According to DFT-LDA, Zr3CuAu2Ga3Sn3 (P-1) has a density of electronic states g(E) within roughly 0.4 eV on either side of the Fermi level of 0.421 states/eV per atom.

According to r2SCAN+SOC, HfMoGe (Pnma) has a density of electronic states g(E) within roughly 0.4 eV on either side of the Fermi level of 0.409 states/eV per atom.